Calculated properties

## δ-Y₄Zr₃O₁₂, (10-11)-oriented surface, 9.6 Å thick layer
HSE06 hybrid DFT results
surface energy: 1.32 J/m2

## KBaHgSb in F-43m, (110)-oriented surface, 5.8 Å thick layer
PET-OMat-S (machine-learned potential) results
surface energy: 0.26 J/m2

## Fe₃Al₂B₂ in Cmmm, (110)-oriented surface, 11.4 Å thick layer
DFT (PBEsol) results
surface energy: 3.21 J/m2

## CrB-type YGe, (110)-oriented surface, 11.8 Å thick layer
r2SCAN+D3(BJ) results
surface energy: 1.85 J/m2